First-principles data

| compound | symmetry | theory | result |
|---|---|---|---|
| tetragonal La2CoPdN | P4/mmm, no. 123 | DFT (r2SCAN) | average Bader volume of La 21.4 Å^3; average Bader volume of Co 16.6 Å^3; average Bader volume of Pd 27.8 Å^3; average Bader volume of N 12.1 Å^3 |
| orthorhombic Sc3ZnN | Cmmm, no. 65 | DFT (r2SCAN) | average Bader volume of Sc 12.9 Å^3; average Bader volume of Zn 32.0 Å^3; average Bader volume of N 14.3 Å^3 |
| NaAgSn2I6 | R3 | r2SCAN+rVV10 | average Bader volume of Na 10.0 Å^3; average Bader volume of Ag 21.1 Å^3; average Bader volume of Sn 25.2 Å^3; average Bader volume of I 48.5 Å^3 |
| monoclinic AuGaBr5 | C2/c, no. 15 | r2SCAN+rVV10 | average Bader volume of Au 24.2 Å^3; average Bader volume of Ga 13.1 Å^3; average Bader volume of Br 36.1 Å^3 |
| cubic Zr6Pd16Al7 | Fm-3m, no. 225 | DFT (r2SCAN) | average Bader volume of Zr 15.1 Å^3; average Bader volume of Pd 20.7 Å^3; average Bader volume of Al 6.6 Å^3 |
| monoclinic PtTeCl2 | P21/m, no. 11 | r2SCAN+rVV10 | average Bader volume of Pt 21.7 Å^3; average Bader volume of Te 23.7 Å^3; average Bader volume of Cl 27.8 Å^3 |
| monoclinic Ca3Zn3Ga | C2/m, no. 12 | DFT (r2SCAN) | average Bader volume of Ca 16.1 Å^3; average Bader volume of Zn 30.7 Å^3; average Bader volume of Ga 26.5 Å^3 |
| monoclinic HgGa2Cl8 | C2/m, no. 12 | r2SCAN+rVV10 | average Bader volume of Hg 20.1 Å^3; average Bader volume of Ga 10.9 Å^3; average Bader volume of Cl 31.4 Å^3 |